{"formula": "tetragonal WSeO6", "sg": "P4mm, No. 99", "xc": "PET-OMAD-S (machine-learned potential)", "volume per atom [A^3/atom]": 13}
{"formula": "orthorhombic ordered Sn0.5Si0.5O2", "sg": "Cmmm, No. 65", "case": "biaxially strained by -1% in the (001) plane", "xc": "rigid-ion Morse (force field)", "volume per atom [A^3/atom]": 10}